1. AlN(10-10), with one NH2 on each top Al and one H on each top N, band of the bend of NH bonded to three Al (4 modes per cell) at the reacting site before the step N-H* + HfCl4 → N-HfCl3* + HCl, 0.9 nm² cell: r²SCAN+rVV10 harmonic wave number of the lowest-energy mode in the band 942 cm-1, harmonic wave number of the uppermost mode in the band 1007 cm-1
2. breakdown of Ru(CO)5 already adsorbed on ruthenium (0001) into Ru(CO)4* and CO*: optB88-vdW//rev-vdW-DF2 (remark: this method puts whole depositions too far uphill; a ligand is bound by another atom than usual) ΔE of reaction with adsorbates at infinite separation -0.19 eV
3. a single Ag adatom at a close-packed step of Rh(100): transition-state theory on r²SCAN+rVV10 with PBEsol's prefactor (remark: this method missed its lab check on barriers; the program warned about an electronic state; the slab's magnetism may be an artefact) per-path rate constant for interlayer hopping down the step at 25 °C 0.20 s⁻¹, per-path rate constant for interlayer hopping down the step at 100 °C 85 s⁻¹, per-path rate constant for interlayer hopping down the step at 250 °C 86000 s⁻¹, per-path rate constant for interlayer hopping down the step at 400 °C 4e+06 s⁻¹
4. indium zinc oxide (amorphous, 1 In per 1 Zn), O atom (bonded to 2 In and 2 Zn; 3.31 Å from the defect) at an O vacancy (charge 0; the missing O was bonded to 1 In and 2 Zn; nearest metals Zn at 1.4 Å, Zn at 1.7 Å, In at 1.9 Å, Zn at 3.4 Å and Zn at 3.5 Å): r2SCAN meta-GGA (remark: such values missed their lab check; a learned potential made the glass) nuclear quadrupole coupling constant C_Q of ¹⁷O -1.74 MHz, electric field gradient asymmetry parameter 0.45
5. CH3CCH surface species on a Ni2Al3(10-11) slab with aluminum termination: rev-vdW-DF2 ΔZPE_ads 0.03 eV, net Bader charge of the adsorbate -2.45 e, Δφ on adsorption at 1.21 nm² per adsorbate 0.07 eV, highest unscaled harmonic adsorbate frequency ω_max 2955 cm-1
6. OH-functionalized amorphous SiO2 (4.1 groups/nm²), reaction (O)2Zr(NMe2)2* + H2O → (O)2Zr(NMe2)(OH)* + HNMe2 (co-reactant's ligand exchange; following O-H* + Zr(NMe2)4 → O-Zr(NMe2)3* + HNMe2 and then O-H* + O-Zr(NMe2)3* → (O)2Zr(NMe2)2* + HNMe2; the grafted Zr is bonded to two O and one OH of the surface), cell area 1.45 nm²: r²SCAN+rVV10 (remark: this method missed its lab check on barriers; a barrierless path may exist; one patch of a glass that a learned potential made) forward barrier from the adsorbed state 0.27 eV, TS energy relative to isolated reactants -0.55 eV, reverse activation barrier Ea,r with respect to the adsorbed products 1.11 eV, overall barrier height including desorption, max(Ej − Ei) over all states i and later states j 1.15 eV
7. F-covered monoclinic HfO2(-111), 18.3 F atoms/nm², etch step HBr(g) → Br (on 1 Hf) + H (on 1 O), with the surface's Hf-F and Hf-F formed, and O-Hf and Hf-F parted (HBr splitting its H-Br bond, starting over Hf and O), 1.31 nm² supercell: ωB97M-V//r²SCAN+rVV10 (remark: not checked against measurements; the surface is metastable, as it has a lower form) adsorption energy E_ads prior to reaction, with negative values for exothermic adsorption -0.37 eV, energy change from the separated reactants to the product 0.62 eV
8. aqueous conversion of [ZnBr2(H2O)2] (tetrahedral, singlet) to [ZnBr2(H2O)4] (octahedral, singlet), water gained or lost referenced to the liquid: PBE0-D3(BJ)/SMD//B3LYP-D4 with no outer waters (remark: not checked against measurements) ΔG⦵ at 25 °C 36.1 kJ/mol